With PBEsol-1/2 on O 2p, we obtain for orthorhombic BiPb2TlO4 [Pmn21, no. 31] (shells: O 2p) an Eg^dir − Eg (PBEsol-1/2, O 2p) of 0.12 eV.